DFT results

Compound & System & Functional & Remark & Result \\
\hline
amorphous Si3N4 with 4.3 NH2 and 4.3 NH per nm² & etch step (*N)2SiF2 + HF(g) + H2O(g) → (*N)SiF3 + *NH + H2O(g) (HF breaking the Si-N back bond, with H2O as the proton's relay; once the site has reacted with 1 HF; the site also has a dative bond to *NH), at the Si that starts bonded to F at 1.64, F at 1.68, N at 1.86, N at 1.96 and N at 1.96 Å, whose 1.86 Å bond breaks, 1.16 nm² cell & r2SCAN+rVV10 & one patch of a glass that a learned potential made; one site of one small amorphous model; the surface is metastable, as it has a lower form & highest occupied level of the slab relative to the vacuum level before reaction -5.22 eV; energy of the lowest unoccupied state of the initial slab, referenced to vacuum -1.50 eV \\
α-cristobalite SiO$_2$(101) with a surface Cl concentration of 4.9 × 10¹⁴ atoms/cm² & etch step (*O)3SiCl + HCl(g) → (*O)2SiCl2 + *OH (HCl breaking the Si-O back bond), 1.63 nm² cell & r2SCAN+rVV10 & - & highest occupied level of the slab relative to the vacuum level before reaction -8.57 eV; energy of the lowest unoccupied state of the initial slab, referenced to vacuum -1.77 eV; outward dipole moment of the cell at the TS relative to the unreacted surface -0.16 e Å \\